Calculated properties

α-cristobalite SiO2(101) with 4.9 single silanols per nm², Cl atom (bonded to V; accepting an H bond from O; one of 3 alike) of intact adsorbed VOCl3, coverage 0.61 per nm² by r²SCAN+rVV10 → Cl-V bond distance 2.22 angstrom, H···A distance as acceptor A in O–H···A 2.51 angstrom, height h above the top non-H atom of the adsorbate-free slab 2.2 angstrom